Simulation summary

r2SCAN+rVV10 predicts that Pb3InS3I in P3m1, no. 156 has a net magnetic moment of 0.00 μB per atom.